La4Pd2Zn2BC (space group I4/mmm) (+2.4% uniaxial strain along [100]) was studied in GGA-PBEsol, where its computed bandgap energy equals 0.00 eV. Ge4SSeTe2 (space group R3m) (-0.5% biaxial strain in the (0001) plane) was studied in HSE12s, where its computed bandgap energy equals 0.42 eV. Within DD-RSH-CAM, tI16-B2CO (2.5 GPa) is found to have a computed bandgap energy of 5.05 eV. Within QSGW, Zn2GaBiO6 (space group R3, No. 146) is found to have a computed bandgap energy of 2.79 eV. Ti3S5Se (space group Cm, No. 8) was studied in LDA, where its computed bandgap energy equals 0.00 eV. cotunnite HfO2 (space group Pnma) (+2.4% biaxial strain in the (001) plane) was studied in MS-B86bl, where its computed bandgap energy equals 3.76 eV. Measurements on unstrained HfO2 (phase not stated) find a band gap of 5.5 eV (approximate). Within HSE, TiAu5 (space group P-62m, No. 189) is found to have a computed bandgap energy of 0.00 eV. Within HSE, La2AgPt5Al4 (space group Cmmm, No. 65) is found to have a computed bandgap energy of 0.00 eV. BaSe2S (space group P-421m, No. 113) was studied in HISS, where its computed bandgap energy equals 2.39 eV. Within evGW@r2SCAN, Y2InBiO7 (space group Ama2, No. 40) is found to have a computed bandgap energy of 3.38 eV. Within HSE12s, LaAuGa6 (space group P4/mmm) is found to have a computed bandgap energy of 0.00 eV. MgYScPt2 (space group I-4m2) (+1.5% biaxial strain in the (001) plane) was studied in N12-SX, where its computed bandgap energy equals 0.00 eV. Within HSE03+SOC, ordered AuTe0.5S0.5 (space group Cmc21, No. 36) (remark: doubtful: it relaxed to a cell whose proportions differ from the given one's by over 8%) is found to have a computed bandgap energy of 0.00 eV. Within HSE, Si2GeP4 (space group Imma) is found to have a computed bandgap energy of 0.00 eV. Sr2ZnBi2 (space group Cmc21, No. 36) was studied in HSE, where its computed bandgap energy equals 0.39 eV. Within HSE, FeCd3Se4 (space group P-42m, No. 111) (remark: doubtful: this method may have relaxed the cell to another structure than the given one) is found to have a computed bandgap energy of 1.67 eV.